DFT results

r²SCAN+rVV10 gives hexagonal La₃CuGeSe₇ (space group P6₃, #173) a lanthanum 5d occupation number per atom of 1.8, a lanthanum 4f occupation number per atom of 0.2, an occupied La 4f band centre relative to the VBM of -1.40 eV, a copper 3d occupation number per atom of 9.7, an occupied Cu 3d band centre relative to the VBM of -1.59 eV and a germanium 4s occupation number per atom of 1.3.
r²SCAN gives tetragonal MoFeCo₆ (space group P4/mmm, #123) a molybdenum 4d occupation number per atom of 5.4, a band center ε_4d − EF of occupied Mo states of -3.70 eV, an iron 3d occupation number per atom of 6.7, a band center ε_3d − EF of occupied Fe states of -3.24 eV, a cobalt 3d occupation number per atom of 7.8 and a band center ε_3d − EF of occupied Co states of -2.49 eV.
r²SCAN+U+rVV10 gives monoclinic CsFe₂Cl₆ (space group C2, #5) a cesium 5p occupation number per atom of 6.0, an occupied Cs 5p band centre relative to the VBM of -7.04 eV, an iron 3d occupation number per atom of 6.0, an occupied Fe 3d band centre relative to the VBM of -4.88 eV, a chlorine 3p occupation number per atom of 5.6 and an occupied Cl 3p band centre relative to the VBM of -2.61 eV.
r²SCAN gives Y4NiPt3 (space group Pmm2) an yttrium 4d occupation number per atom of 2.0, a band center ε_4d − EF of occupied Y states of -2.53 eV, a nickel 3d occupation number per atom of 8.9, a band center ε_3d − EF of occupied Ni states of -1.49 eV, a platinum 5d occupation number per atom of 9.0 and a band center ε_5d − EF of occupied Pt states of -3.54 eV.